DFT results

- hydroxyl-covered monoclinic ZrO2(-111) with a bridging OH density of 4.5 × 10¹⁴ cm⁻², surface Zr atom (bonded to 7 O, and to F of the adsorbate; 0.9 Å below the adsorbate-free surface's top heavy atom) beside reacted XeF2 (split into Xe (with no bond to the surface) and 2 × F (on Zr)), coverage 0.75 × 10¹⁴ cm⁻²: r²SCAN+rVV10 (remark: other products may be lower) shortest Zr–O bond 2.14 Å, maximum bond distance r_max(Zr–O) 2.42 Å, Zr(surface)-F(adsorbate) bond distance 1.94 Å